{"compound": "thermal ALD of Ru on Ru(0001) from Ru(cymene)(tmm), then O2, then NH3", "system": "doses: 10 Pa for 2 s then 100 Pa for 10 s then 100 Pa for 10 s, with 5 s purges, cymene: p-cymene, tmm: trimethylenemethane", "method": "a mean-field microkinetic model on optB88-vdW//rev-vdW-DF2 (worse than guessing on published processes)", "remark": "this model missed its lab check; the model has no sink for the precursor's carbon, so any that stays limits growth; self-limited growth", "net GPC (Ru, 300 °C) [atoms/nm²]": 1.5, "net GPC (Ru, 400 °C) [atoms/nm²]": 1.7}